First-principles data

At the RPBE + transition-state theory with r2SCAN vibrations level, CaSi2 (calcium silicide) (space group R-3m) (off-stoichiometric, +0.2 at.% Ca) (remark: the same calculation in r2SCAN missed its lab check on diffusion in compounds; a lower path may exist; may not be converged with the cell's size) shows a diffusion activation energy Q of Ca in the c direction at 300 °C (net atomic transport, not tracer) of 3.32 eV, a log10 of the mass-transport (non-tracer) diffusion coefficient of Ca along the c axis in cm²/s at 100 °C of -54.6, a log10 of the mass-transport (non-tracer) diffusion coefficient of Ca along the c axis in cm²/s at 300 °C of -37.0 and a log10 of the mass-transport (non-tracer) diffusion coefficient of Ca along the c axis in cm²/s at 400 °C of -32.7.
At the RPBE + transition-state theory with r2SCAN vibrations level, intermetallic Al4Ca (space group I4/mmm) (off-stoichiometric, +0.2 at.% Ca) (remark: the same calculation in r2SCAN missed its lab check on diffusion in compounds; a lower path may exist) shows a diffusion activation energy Q of Ca in the c direction at 300 °C (net atomic transport, not tracer) of 2.08 eV, a log10 of the mass-transport (non-tracer) diffusion coefficient of Ca along the c axis in cm²/s at 100 °C of -29.6, a log10 of the mass-transport (non-tracer) diffusion coefficient of Ca along the c axis in cm²/s at 300 °C of -19.8 and a log10 of the mass-transport (non-tracer) diffusion coefficient of Ca along the c axis in cm²/s at 400 °C of -17.0.
According to r2SCAN + transition-state theory with r2SCAN vibrations, intermetallic Al2Ca (space group Fd-3m) (off-stoichiometric, +0.2 at.% Al) (remark: this method missed its lab check on diffusion in compounds; a lower path may exist) has an E_a of the net-transport (non-tracer) diffusivity of Ca at 300 °C of 1.24 eV, a log10 of the mass-transport (non-tracer) diffusion coefficient of Ca in cm²/s at 100 °C of -21.0, a log10 of the mass-transport (non-tracer) diffusion coefficient of Ca in cm²/s at 300 °C of -15.1, a log10 of the mass-transport (non-tracer) diffusion coefficient of Ca in cm²/s at 400 °C of -13.5, an Arrhenius prefactor of the net-transport (non-tracer) diffusivity of Ca of 6e-05 cm²/s and an activation volume for net-transport (non-tracer) diffusion of Ca of 1.34 atomic volumes.
At the r2SCAN + transition-state theory with r2SCAN vibrations level, CaSi (calcium silicide) (space group Cmcm) (off-stoichiometric, +0.2 at.% Ca) (remark: this method missed its lab check on diffusion in compounds; a lower path may exist; uses lower magnetic states in which it wasn't relaxed) shows an E_a of the net-transport (non-tracer) diffusivity of Ca along a at 300 °C of 2.44 eV, a log10 D_Ca (cm²/s) at 100 °C, ∥ a, net transport, not tracer of -39.6, a log10 D_Ca (cm²/s) at 300 °C, ∥ a, net transport, not tracer of -27.3, a log10 D_Ca (cm²/s) at 400 °C, ∥ a, net transport, not tracer of -24.2, a D_0 of Ca along the a axis for net transport (not tracer diffusion) of 1e-06 cm²/s and a ΔV* for Ca diffusion ∥ a (net transport, not tracer) of 0.06 atomic volumes.